Crystal & Functional & Remark & Valence offset (film less substrate) [eV] & Conduction offset (film less substrate) [eV] & expt. \\
\hline
MnF2(101)/Zr3GeO8(101) junction, fit 2 & r2SCAN+rVV10 with HSE06 band edges & - & 0.636 & -0.262 & - \\
BaO(100)/Ba2PdF6(100) junction & r2SCAN+rVV10 with HSE06 band edges & - & 1.94 & 1.14 & - \\
hexagonal MoS2(0001)/tetragonal GeO2(100) junction, fit 2 & r2SCAN+rVV10 with HSE06 band edges & - & 3.36 & 1.05 & - \\
hexagonal GaN(11-20)/SnO(001) junction & r2SCAN+rVV10 with HSE06 band edges & - & -1.08 & 1.88 & - \\
SnSe(010) (Cmcm)/XeF2(101) junction, fit 2 & r2SCAN+rVV10 with HSE06 band edges & - & 2.00 & -1.39 & - \\
Y2SiO5(10-1)/InSe(0001) (P-6m2) junction & r2SCAN+rVV10 with HSE06 band edges & - & -2.42 & 3.04 & - \\
WSe2(0001)/c-BN(110) junction & r2SCAN+rVV10 with HSE06 band edges & - & 2.99 & -1.38 & - \\
Sb2S3(100)/AlInP2(100) [zincblende (110)] junction & r2SCAN+rVV10 with HSE06 band edges & - & 0.0620 & -0.340 & - \\
KrF2(112)/MoSe2(0001) junction & r2SCAN+rVV10 with HSE06 band edges & - & -4.16 & -0.922 & - \\
La2Hf2O7(110)/InGaSb2(100) [zincblende (110)] junction & r2SCAN+rVV10 with HSE06 band edges & - & -3.38 & 2.41 & - \\
F-43m CdSe(110) on Pm-3m CsPbCl3(100) & r2SCAN+rVV10 with HSE06 band edges & - & -0.268 & -0.430 & - \\
NaHoS2(10-14)/SrS(100) junction & r2SCAN+rVV10 with HSE06 band edges & 4f levels left out & -0.256 & -0.562 & - \\
Sc2S3(001)/tetragonal GeO2(100) junction & r2SCAN+rVV10 with HSE06 band edges & - & 2.89 & 1.07 & - \\
P-3m1 BaMg2P2(0001) on F-43m SiGe(110), fit 2 & r2SCAN+rVV10 with HSE06 band edges & - & -0.978 & -0.229 & - \\
CdTe(110)/ZnSe(110) junction & r2SCAN+rVV10 with HSE06 band edges & - & 0.489 & -0.561 & the interface of ZnSe with CdTe: valence band offset 0.2 eV (in size, (100) face, ZnSe on CdTe(100), photoemission), conduction band offset 0.96 eV (in size, (100) face, ZnSe on CdTe(100), photoemission) \\
Ca4P2O(001)/YNiBi(110) junction, fit 2 & r2SCAN+rVV10 with HSE06 band edges & - & -1.09 & 0.730 & - \\
InAs(110)/AgInSe2(110) junction & r2SCAN+rVV10 with HSE06 band edges & - & 0.477 & -0.115 & - \\
Pnma GdAlO3(110) on Fm-3m K2Se(111) & r2SCAN+rVV10 with HSE06 band edges & 4f levels left out & -2.95 & 0.923 & - \\
Pm-3m KZnF3(110) on I-42d CuInS2(110) & r2SCAN+rVV10 with HSE06 band edges & - & -3.52 & 1.67 & - \\
K2HgO2(001)/Ge(100) junction & r2SCAN+rVV10 with HSE06 band edges & - & -1.99 & 0.621 & - \\
Fm-3m PbS(110) on Pca21 ZrO2(110) & r2SCAN+rVV10 with HSE06 band edges & - & 2.87 & -2.19 & - \\
YN(100)/SiO2(100) (I-42d) junction, fit 2 & r2SCAN+rVV10 with HSE06 band edges & - & 3.57 & -3.20 & - \\
orthorhombic BaTiO3(100)/InSe(0001) (P63/mmc) junction & r2SCAN+rVV10 with HSE06 band edges & - & -1.64 & 0.755 & - \\
MoSe2(0001)/MgV2O6(001) junction & r2SCAN+rVV10 with HSE06 band edges & - & 2.56 & -0.0191 & - \\